First-principles data

At the binary-encounter-Bethe (BEB) theory on Hartree-Fock orbitals with an ωB97M-V threshold level, gaseous GaCl2(OSiMe3) (name: dichloro(trimethylsiloxo)gallium) (remark: this method missed its lab check) shows a peak total electron-impact ionization cross section of 21.1 Å².